First-principles data

transition state 2 in the aqueous-phase scission of the Ge-Ge bond of Ge(GeH3)3-GeH3, a cluster model of Ge, by the NH2O⁻ anion, 3 further explicit waters, etchant at 1 mol/L, direct path with no adduct; at this point: H transfer by B3LYP-D4/C-PCM → interatomic distance r(Ge-Ge) for the bond to the departing group 4.524 Å, imag. freq. (abs. value) 1277 cm⁻¹